[r2SCAN] TiVMoMn (space group P4mm): volume = 14.7 Å³/atom
[r2SCAN+U+rVV10] TlBiCoCl6 (space group P312): nearest neighbours (Co–Cl) = 2.47 Å, nearest neighbours (Bi–Cl) = 2.72 Å, nearest neighbours (Tl–Cl) = 3.14 Å